Simulation summary

Calculations on Al2AsSb [R3m] with r²SCAN yield a directionally averaged hole effective mass (harmonic mean) of 0.226 mₑ, a Hill-averaged shear modulus G_H of 37.44 GPa, a Hill Young's modulus E_H of 93.93 GPa, a C11 of 119.0 GPa and a C12 of 37.89 GPa.
With r2SCAN+rVV10, we obtain for Ba3Hf2PbO9 [P-3m1, no. 164] (remark: doubtful) a directionally averaged hole effective mass (harmonic mean) of 1.240 mₑ.
Calculations on Ag4TiTe4 [I-42m, no. 121] with PBEsol yield a directionally averaged hole effective mass (harmonic mean) of 0.704 mₑ, a Hill-averaged shear modulus G_H of 15.18 GPa, a Hill Young's modulus E_H of 41.22 GPa, a C11 of 64.38 GPa and a C12 of 37.84 GPa.
Calculations on Mg2HgZnTe3Se [Pm, no. 6] with r2SCAN+D3(BJ) yield a directionally averaged hole effective mass (harmonic mean) of 0.582 mₑ.